When Pu6ZrO12 (R-3) is calculated with r2SCAN meta-GGA, the rigidity modulus is 68 GPa and the elastic modulus is 178 GPa.
We ran r2SCAN meta-GGA on Ta4GeB (P4/nbm) and found that its rigidity modulus is 150 GPa and its elastic modulus is 371 GPa.
We ran r2SCAN meta-GGA on V5AlC2 (Immm) and found that its rigidity modulus is 106 GPa and its elastic modulus is 274 GPa.
When Cd(VO)2(PO4)2 (P2_1/c) is calculated with r2SCAN+U, the rigidity modulus is 47 GPa and the elastic modulus is 122 GPa.
When C15 CaPt2 (Fd-3m) is calculated with r2SCAN+rVV10, the rigidity modulus is 68 GPa and the elastic modulus is 178 GPa.
When Hf2ZrN4 (Cmcm) is calculated with r2SCAN+rVV10, the rigidity modulus is 143 GPa and the elastic modulus is 361 GPa.
When Sc2AlB2 (Cmmm) is calculated with r2SCAN meta-GGA, the rigidity modulus is 119 GPa and the elastic modulus is 273 GPa.
When FePdSb6 (Pn-3) is calculated with r2SCAN+rVV10, the rigidity modulus is 59 GPa and the elastic modulus is 147 GPa.
We ran r2SCAN meta-GGA on TlCu3Se3 (R-3) and found that its rigidity modulus is 13 GPa and its elastic modulus is 34 GPa.
When Y4Mg3Zn (P4/mmm) is calculated with r2SCAN meta-GGA, the rigidity modulus is 29 GPa and the elastic modulus is 72 GPa.
When Ca2FeMoO6 (P2_1/c) is calculated with r2SCAN meta-GGA, the rigidity modulus is 84 GPa and the elastic modulus is 216 GPa.
When Bi4Se2S (R-3m) is calculated with r2SCAN+D4, the rigidity modulus is 17 GPa and the elastic modulus is 44 GPa.
When Cs2Pb2Se3 (C2/c) is calculated with r2SCAN+rVV10, the rigidity modulus is 7 GPa and the elastic modulus is 18 GPa.
We ran r2SCAN meta-GGA on MgZr2Cu (P4/mmm) and found that its rigidity modulus is 36 GPa and its elastic modulus is 94 GPa.
We ran DFT (PBEsol) on Pt6ZnSb (Fm-3m) and found that its rigidity modulus is 66 GPa and its elastic modulus is 180 GPa.
When Yb2Sn2O7 pyrochlore is calculated with r2SCAN meta-GGA, the rigidity modulus is 103 GPa and the elastic modulus is 261 GPa.
We ran r2SCAN meta-GGA on NbW8 (R-3) and found that its rigidity modulus is 147 GPa and its elastic modulus is 378 GPa.
When CaZn2 (Imma) is calculated with r2SCAN meta-GGA, the rigidity modulus is 27 GPa and the elastic modulus is 70 GPa.
We ran r2SCAN meta-GGA on Ca2OsSi2 (C2/m) and found that its rigidity modulus is 49 GPa and its elastic modulus is 119 GPa.
We ran r2SCAN meta-GGA on Sr2RhCu (R3m) and found that its rigidity modulus is 12 GPa and its elastic modulus is 30 GPa.
We ran r2SCAN+U+rVV10 on Cu2VO3(AsO4) (P-1) and found that its rigidity modulus is 33 GPa and its elastic modulus is 83 GPa.
When Na4US5 (I4/m) is calculated with r2SCAN meta-GGA, the rigidity modulus is 21 GPa and the elastic modulus is 51 GPa.
When ThNiSn (F-43m) is calculated with r2SCAN+rVV10, the rigidity modulus is 54 GPa and the elastic modulus is 140 GPa.
We ran r2SCAN meta-GGA on Mn6CoRu (Cmmm) and found that its rigidity modulus is 76 GPa and its elastic modulus is 187 GPa.